DFT results

We ran ωB97M-V//r2SCAN+rVV10 on the reaction O-H* + HfCp(NMe2)3 → O-Hf(NMe2)3* + CpH (HfCp(NMe2)3 = (cyclopentadienyl)tris(dimethylamido)hafnium) on a-SiO2 with an OH site density of 4.1 sites/nm² (A = 1.45 nm² per cell) (remark: r2SCAN+rVV10 missed its lab check on barriers; a lower path may exist; one patch of a glass that a learned potential made; the slab has a lower form) and found that its reaction barrier from the adsorbed state is 1.30 eV and its apparent barrier (transition state vs. separated reactants) is -0.02 eV.
When the reaction C2H4(g) → C2H4* (addition to dangling bonds; one C atom bonds to each site) at the two atoms of one dimer (bare Ge and bare Ge) on 2×1-reconstructed Si(001), otherwise Cl-terminated (A = 2.36 nm² per surface cell) is calculated with HSE06-D3(BJ)//r2SCAN+rVV10 (remark: r2SCAN+rVV10 missed its lab check on barriers), the energy barrier measured from the adsorbed state is 0.31 eV, the apparent activation energy (TS relative to the separated reactants) is -0.71 eV and the Ea,rev is 1.11 eV.